Calculated properties

r2SCAN predicts that RuTaO4 (I4_1md) has a Wulff shape elongation of 1.27, an ECS flatness of 1, a percentage of total facet area from the dominant form in the equilibrium morphology of 52 %, a Wulff-averaged surface energy of 1.39 J/m2, an energy of formation for a particle 5 nanometres in size of -2.088 eV per atom and a sphericity of the Wulff shape of 0.90.
r2SCAN+U gives CaLaCrVO6 (Pc) a largest local moment of 2.32 μ_B and a μ_0M of 0.00 T.
r2SCAN predicts that the (001) surface of GdMg2Ir (Cmcm) has a surface energy γ of 0.92 J/m2.
RPBE predicts that a HoNiSi2(131) slab (Cmcm) has a RPBE ΔE_ads(*N) of -0.72 eV.
HSE06 gives Hf3GeO8 (I-42m) a calculated minimum direct energy gap of 6.59 eV.
r2SCAN+rVV10 predicts that SnSb2Te4 (R3m) has a G of 20 GPa and an elastic modulus (E) of 50 GPa.
r2SCAN+rVV10 predicts that BaAg2SiTe4 (I222) has a mean atomic volume of 31.5 A^3/atom.
r2SCAN+rVV10 gives Nb4O5 (Cmmm) a Wulff-averaged surface energy of 1.463 J/m2, a percentage of total facet area from the dominant form in the equilibrium morphology of 48 %, an ECS flatness of 1.82, a Wulff shape elongation of 1.18, a sphericity of the Wulff shape of 0.81 and an energy of formation for a particle 5 nanometres in size of -2.271 eV per atom.
r2SCAN predicts that the (10-11) surface of Fe3GaN (R-3m) (remark: on the FeGa side of (10−11), next to Fe and Ga) has a r2SCAN dissociative adsorption energy of H2 (adjacent fragments) of -0.06 eV.
r2SCAN+U predicts that Ca5V3O12 (Pnma) (remark: the magnetic order is undecided) has a largest local moment of 0.38 μ_B, a μ_0M of 0.04 T, an unsigned degree of spin polarisation at E_F of 100 % and an energy advantage of parallel spin alignment over the best alternative arrangement of 0.0 meV per magnetic atom.
r2SCAN gives Sc4Al2O9 (P2_1/c) a mean atomic volume of 11.5 A^3/atom.
the study of adsorption in BEEF-vdW (on RPBE's structures) gives the (0001) surface of Ti8C4N (R-3m) (slab: large) a BEEF-vdW ensemble uncertainty in the H adsorption energy of 0.09 eV.
r2SCAN gives HfTa3C2 (P3m1) a mean atomic volume of 14.3 A^3/atom.
r2SCAN predicts that Pt15AgSi8 (I-4m2) has a compression modulus of 217 GPa.
r2SCAN+U+rVV10 gives Mn3Ga2O8 (C2/m) a volumetric mass density of 5.15 g/cm^3 and a formation energy with respect to competing phases of 20 meV/atom.
r2SCAN predicts that orthorhombic lutetium nickelate has a volumetric mass density of 9.17 g/cm^3, a formation energy with respect to competing phases of -26 meV/atom and a cohesive energy E_c of 6.00 eV per atom.